compound & space group & theory & shear modulus [GPa] & Young's modulus [GPa] \\
\hline
MgMo2B2 & Cmmm & r2SCAN meta-GGA & 127.6 & 309 \\